We ran r2SCAN+SOC on AsB$_5$N$_2$P$_2$ (space group R3m) and found that its formation energy from the elements is -0.14 eV per atom. When BaGe$_2$O$_6$Pb (space group Fm$\bar{3}$m) is calculated with MACE-MPA-0 (machine-learned potential) (remark: without LO-TO splitting), the highest optical phonon frequency at Γ is 624 cm⁻¹. We ran LDA on intermetallic MoPd$_3$ (space group I4/mmm) and found that its computed band gap is 0.00 eV. We ran r2SCAN0 on ordered Mg$_{0.4}$Hg$_{0.6}$Te (space group I$\bar{4}$m2) and found that its computed band gap is 1.79 eV. We ran PBEsol on ordered InP$_{0.25}$As$_{0.25}$Sb$_{0.5}$ (space group Pmm2) and found that its lowest zone-centre optic mode frequency (negative when imaginary) is 33.18 cm⁻¹. When LiSrZnF$_6$ (lithium strontium zinc fluoride) (space group P312) ((0001) biaxial strain, ε = +1.5%) is calculated with MACE-MPA-0 (machine-learned potential), the lowest zone-centre optic mode frequency (negative when imaginary) is 85.06 cm⁻¹. We ran r2SCAN on intermetallic Ta$_2$NbRu (space group P4/mmm) and found that its lowest zone-centre optic mode frequency (negative when imaginary) is 121.0 cm⁻¹. When BaAuZnIn (space group R3m) is calculated with r2SCAN, the computed band gap is 0.00 eV. We ran HISS+SOC on Ga$_2$Si (gallium silicide) (space group C2/m) (at the lattice parameters of Ga$_2$Al) and found that its average DOS within approximately ±0.2 eV of the Fermi level is 0.344 states/eV per atom and its mean Fermi velocity ⟨v$_F$⟩ is 13.42 10⁵ m/s. We ran PET-OMAD-S (machine-learned potential) on ordered YSc$_{0.5}$Ga$_{0.5}$N$_2$ (space group R3m) and found that its volume is 12.2 Å³/atom. When intermetallic TaVWRu (space group P4mm) (uniaxially strained by -4.5% along [110]) is calculated with r2SCAN, the average DOS within approximately ±0.2 eV of the Fermi level is 0.424 states/eV per atom, the mean Fermi velocity ⟨v$_F$⟩ is 3.650 10⁵ m/s, the strain energy E$_s$ is 26.80 meV per atom and the uniaxial normal stress (compression negative) is -12.38 GPa. When BaSr2InO (space group P4/mmm) is calculated with SevenNet-0 (machine-learned potential), the volume is 30.2 Å³/atom. We ran r2SCAN on intermetallic PtIn (space group R$\bar{3}$m) (remark: doubtful: the cells may differ in a second way, such as a distortion that only some of them made, so their differences needn't come from the stated change) and found that its highest Gamma-point phonon wavenumber of the calculated cell is 146.6 cm⁻¹. When Hf$_2$SnC (hafnium tin carbide) (space group R3m) is calculated with HSE06, the volume is 17.4 Å³/atom. When intermetallic Sc$_3$CoIrSn (space group I4/mmm) is calculated with PBEsol+DMFT, the largest screened d-shell local moment in the paramagnetic phase is 0.361 μB, the max. instantaneous d moment is 1.467 μB and the ratio of the quasiparticle effective mass to the band mass is 1.345. When InGaSe2Te (space group Cm) (-1.5% biaxial strain in the (001) plane) is calculated with optPBE-vdW, the volume is 29.0 Å³/atom. We ran HSE06 on intermetallic HfZr$_2$In$_9$ (space group Fmmm) and found that its average DOS within approximately ±0.4 eV of the Fermi level is 0.297 states/eV per atom, its highest Gamma-point phonon wavenumber of the calculated cell is 195.5 cm⁻¹ and its ZrIn$_3$–HfIn$_3$ mixing energy (I4/mmm endmembers as reference) is -0.474 meV per atom. We ran r2SCAN+SOC on intermetallic MoRh (space group P4/mmm) and found that its average DOS within approximately ±0.2 eV of the Fermi level is 0.508 states/eV per atom. When ZrNi2Hg3 (space group P6/mmm) is calculated with r2SCAN, the D$_{calc}$ is 12.22 g/cm^3, the nearest-neighbor distance averaged over all atoms is 2.721 Å, the cell length a is 5.511 Å, the unit-cell parameter c is 4.185 Å and the mean distance between the mercury site and the 8 closest atoms is 2.692 Å. We ran r2SCAN on Ag (space group Fm-3m) (+1.5% biaxial strain in the (110) plane) and found that its intrinsic resistivity at 300 K is 1.9 micro-ohm cm. Experimentally, unstrained Ag (Fm-3m) has a resistivity of 1.61 μΩ cm (298 K, high purity). When ordered Cd$_{0.5}$Zn$_{0.5}$S$_{0.75}$Te$_{0.25}$ (space group P3m1) is calculated with PET-OMAD-S (machine-learned potential), the formation energy from the elements is -0.55 eV per atom. We ran r2SCAN+SOC on Al$_4$NP$_2$Sb (space group P$\bar{4}$m2) ((110) biaxial strain, ε = +1.6%) and found that its strain energy E$_s$ is 4.624 meV per atom and its half-trace of the in-plane stress tensor (compression negative) is 2.370 GPa. We ran r2SCAN on Cs2Ca2AsBi (space group P4mm) and found that its electron effective mass is 0.21 m₀. When Hf2RhPt3 (space group P4mm) is calculated with HSE06, the average DOS within approximately ±0.2 eV of the Fermi level is 0.505 states/eV per atom.